Calculated properties

AlSiO3(OH) (P21/c), (30-2) slab | r2SCAN+rVV10 | E_surf 1.56 J/m^2